Crystal  Case  Theory  Remark  ⁹¹Zr dipolar hyperfine term T (A∥ = a_iso + 2T) [MHz]
monoclinic zirconium(IV) oxide  Zr-site vanadium, charge 0, spin 1/2, about C1 symmetry, nucleus: Zr with 7 O at 2.07 to 2.28 Å, 3.31 Å from the atom with the most spin  DFT-HSE06  hardly checked against measurements for such a metal; the isotropic part lacks core polarization  -0.78